rev-vdW-DF2//r2SCAN+rVV10 predicts that H2O adsorbed on a full inhibitor layer of CF3COOH (bound by CF3COOH + OH* → C2O2F3* + H2O; 3.4 per nm²) on OH-terminated amorphous SiO2 (4.1 OH nm⁻²) (A = 1.45 nm² per cell) (remark: r2SCAN+rVV10 missed its lab check on layers' densities and losses; one patch of a glass that a learned potential made; the slab has a lower form) has a ΔE_ads for the molecularly adsorbed state (negative = stable) of -0.56 eV.

rev-vdW-DF2//r2SCAN+rVV10 predicts that the reaction Hf(NMe2)4 → C8H23HfN4* + H* (by C-H scission; Hf(NMe2)4 = tetrakis(dimethylamido)hafnium) at a full inhibitor layer of phenol (bound by phenol → C6H5O* + ½ H2; 2.7 per nm²) on clean (110) facet of W (A = 1.48 nm² per cell) (remark: not checked against measurements) has a transition-state energy relative to the separated reactants of 0.02 eV, a reaction barrier from the adsorbed state of 0.88 eV and an ETS(inhibited) − ETS(uninhibited), each at its best site of 3.06 eV.

transition-state theory on rev-vdW-DF2//r2SCAN+rVV10 gives the reaction Hf(NMe2)4 → C8H23HfN4* + H* (by C-H scission; Hf(NMe2)4 = tetrakis(dimethylamido)hafnium) at a full inhibitor layer of (dimethylamino)trimethylsilane (bound by SiMe3(NMe2) → SiC5H14N* + ½ H2; 2.2 per nm²), less one molecule per cell, on clean (10-10) facet of Ru (0.92 nm² surface unit cell, gas-phase pressure of 10 Pa) (remark: not checked against measurements; crowded by its periodic images; its electronic state is in doubt; r2SCAN+rVV10's magnetism here may be an artefact; with estimated vibrations) an Arrhenius activation energy of the reaction from the adsorbed state at 250 °C of 0.31 eV and a log10(k/s⁻¹) from the adsorbed state at 250 °C of 5.3.

transition-state theory on rev-vdW-DF2//r2SCAN+rVV10 predicts that the reaction Ru(dmpd)2 → Ru(dmpd)* + dmpd* (Ru(dmpd)2 = bis(2,4-dimethylpentadienyl)ruthenium) on amorphous Al2O3 with 7.2 OH per nm² (2.22 nm² cell, gas at 10 Pa) (remark: this method missed its lab check on sticking probabilities; a higher saddle may lie on the way; an approximate top, which may be no true saddle; one patch of a glass that a learned potential made; other bonds change too; the product can fall back, so it assumes a further step that takes 1 s; the slab has a lower form; with estimated vibrations) has a log₁₀ of the net reaction rate per surface site (s⁻¹) at 150 °C, side reactions ignored of -32.0, a log₁₀ of the net reaction rate per surface site (s⁻¹) at 250 °C, side reactions ignored of -28.7, a log₁₀ of the net reaction rate per surface site (s⁻¹) at 350 °C, side reactions ignored of -26.5 and a log₁₀ of the net reaction rate per surface site (s⁻¹) at 450 °C, side reactions ignored of -25.0.